Compound	Functional	Remark	Common logarithm of an upper bound on the high-pressure-limit rate constant in s⁻¹ at 200 °C	Common logarithm of an upper bound on the high-pressure-limit rate constant in s⁻¹ at 300 °C	Common logarithm of an upper bound on the high-pressure-limit rate constant in s⁻¹ at 400 °C
gas-phase reaction SH → S + H	a collision-limit estimate on r2SCAN-D4//PBE0-D3(BJ)	not checked against measurements	-24.5	-17.5	-12.7
gas-phase reaction FeCp(SiH3)(CO)2 → FeCp(CO)2 + SiH3	a collision-limit estimate on ωB97M-V//PBE0-D3(BJ)	not checked against measurements; unsure, as CCSD(T) disagrees	-7.9	-3.1	0.1